DFT results

With PBEsol on HSE06 geometries, we obtain for a pair made of a Sr substitutional on Hf and a Mg substitutional on Hf in ordered Hf₀.₅Zr₀.₅O₂ in Pc (polar orthorhombic phase, Hf and Zr in alternate (001) planes, charge -1, spin 1/2, about C1 symmetry, nucleus: O with 1 Hf at 2.09 Å, 2 Zr at 2.10 to 2.20 Å and 1 Mg at 2.31 Å, 2.85 Å from the atom with the most spin) (remark: this charge is never the stable one) a ¹⁷O Fermi contact term of -6.24 MHz, an anisotropic part b of the ¹⁷O hyperfine interaction (A∥ = a_iso + 2b) of -4.00 MHz, a nuclear quadrupole coupling constant of ¹⁷O of -1.22 MHz and an atomic spin population (Voronoi partitioning) of 0.024 electrons.
Calculations on B diffusing interstitially in MoN in Pnma (at rest B takes a site of N and pushes that atom out, in the slowest direction, along [100]) with RPBE + harmonic transition-state theory on rescaled r²SCAN geometries and vibrations (remark: not checked against measurements; most of the impurity would be trapped at vacancies, so a measured diffusivity would be lower) yield a base-10 logarithm of the diffusivity D (m²/s) at 100 °C of -38.3, a base-10 logarithm of the diffusivity D (m²/s) at 400 °C of -24.2, a base-10 logarithm of the diffusivity D (m²/s) at 800 °C of -17.7, an apparent activation energy of the diffusion coefficient at 400 °C of 2.35 eV and a log10 D_0 (D_0 in m²/s, T = 400 °C) of -6.6.
Calculations on the reaction Al(CH3CH(CH2)CH3)2(acac)* → Al(CH3CH(CH2)CH3)2* + acac* on Al/Cu-terminated θ-CuAl2(101) (acac: acetylacetonate) with RPBE//rev-vdW-DF2 (remark: the top lies below the separated reactants or products) yield an E_TS relative to the gas-phase reactant of 0.83 eV.
Calculations on Mn at the coincidence interface of Rh(111) with bcc Ta(110) (one solute atom per 0.75 nm², matched at 6:5 surface cells, rotated by 19.5°, Ta strained by -0.4% and -2.4%) with PBEsol (remark: the same calculation in r2SCAN missed its lab check; an idealized interface, with no sites tried inside the Ta; the conductor would break within itself first) yield a ΔW_sep per solute atom (Rice-Wang), solute on the Rh fracture surface, negative for embrittlement of 0.02 eV.